Simulation summary

[DFT (r2SCAN)] orthorhombic potassium sodium sulfide (KNaS) in Pnma, no. 62, at 300 K: κ_lat (a axis) = 1.9 W m-1 K-1, κ_L along b = 2.4 W m-1 K-1, LTC along the c-axis = 1.9 W m-1 K-1
[DFT (r2SCAN)] tetragonal CuCa2O2Cl2 in I4/mmm, no. 139, at 300 K: third-order force as a percentage of the second-order force for classical thermal displacements = 17, percent of heat-carrying phonon scattering due to four-phonon processes = 12, wave-like tunneling share of κ_L in percent = 13
[PBEsol on HSE06 bands + SOC] 2H-WTe2, hole carriers: total density-of-states effective mass at 300 K = 0.86 m_e, effective DOS N_eff (T = 300 K) = 2.0 ×10¹⁹ per cm³, S (model, 1e18 cm⁻³, 300 K) = 420 uV/K, modeled maximum power factor at 300 K = 54 μW/(cm K²), optical dielectric constant = 13.9, total dielectric constant (electronic + ionic) = 14.7
[hybrid DFT (HSE06)] Ca2PdO4 in Pbam: optical dielectric constant = 5.17, real part of the refractive index = 2.27, birefringence Δn = 0.557, reflectance R (hν < E_g) = 0.151, clamped-ion polarisability = 12.1 Å³ per formula unit
[DFT (r2SCAN)] defect chalcopyrite Ga2MnS4: average on-site harmonic force constant for manganese = 112 N/m, average on-site harmonic force constant for gallium = 183 N/m, average on-site harmonic force constant for sulfur = 147 N/m
[HSE06 + SOC] KCdSb in P4/nmm: carrier concentration n = p in the undoped material at 300 K = 7.2e+17 cm⁻³, carrier concentration n = p in the undoped material at 600 K = 7.6e+18 cm⁻³, carrier concentration n = p in the undoped material at 900 K = 2.1e+19 cm⁻³
[DFT (r2SCAN)] NASICON-type CsZr2P3O12, at 600 K: upper cut-off frequency enclosing 50% of the integrated spectral thermal conductivity κ(ω) = 80 1/cm, upper cut-off frequency enclosing 90% of the integrated spectral thermal conductivity κ(ω) = 310 1/cm
[DFT (r2SCAN)] hexagonal Ta-Ru compound TaRu3 in P-6m2, no. 187: highest lattice vibrational frequency = 250 1/cm, average phonon frequency = 164 1/cm, Debye temperature from the mean phonon frequency = 315 K, largest phonon band gap = 0 1/cm, zero-point energy = 30.6 meV per atom, c_v at 298 K = 0.195 J g⁻¹ K⁻¹